Calculated properties

Within MACE-MPA-0 (machine-learned potential), a neutral O interstitial in PbZrO3 [Imma] (30-atom cell, from the pure elements) is found to have a defect formation energy of 1.90 eV.

Within OFR2, tetragonal Pt$_4$AgTe$_8$ [No. 119] is found to have an electronic density of states near the Fermi level (within about 0.4 eV) of 0.425 states/eV per atom.

Substitutional Na on the Mg site in wurtzite magnesium telluride [No. 186] (1 of 18 replaced) was studied in r²SCAN, where its lattice parameter a equals 4.577 angstrom, its c-axis length equals 7.525 angstrom, its mean dopant–neighbour distance over the 4 closest atoms equals 3.014 angstrom and its atomic volume change ΔΩ/Ω$_0$ equals 1.225 %.

Within MACE-MPA-0+D3(BJ) (machine-learned potential), orthorhombic Cs$_2$KMoBr$_3$Cl$_3$ [No. 42] (remark: doubtful: the cell and its end members may not have kept one structure) is found to have a mixing energy relative to Cs$_2$KMoBr$_6$ and Cs$_2$KMoCl$_6$ in the Fm$\bar{3}$m structure of -0.400 meV per atom.

Within LDA, monoclinic Ag$_4$HgGe$_2$S$_7$ [No. 9] is found to have a theoretical maximum gap around the Fermi energy of 0.432 eV and a theoretical highest occupied to lowest unoccupied eigenvalue gap of 0.432 eV.

Within GGA-PBEsol, the (110) surface of Co5Pd [P4/mmm] (3.6 Å film) is found to have an electronic density of states near the Fermi level (within about 0.2 eV) of 1.168 states/eV per atom, a spin polarisation of the electronic states near the Fermi level of -76.58 % and a maximum local spin moment of 1.903 Bohr magnetons.

Within r2SCAN+D3(BJ)-ATM, the (110) surface of Sc4ZrZn [P4/mmm] (9.1 Å film) is found to have an electronic density of states near the Fermi level (within about 0.2 eV) of 1.366 states/eV per atom.

Within GGA-PBEsol, tetragonal LaRhPdP$_2$(100) [No. 129] (t$_{film}$ = 6.3 Å) is found to have an electronic density of states near the Fermi level (within about 0.2 eV) of 0.630 states/eV per atom.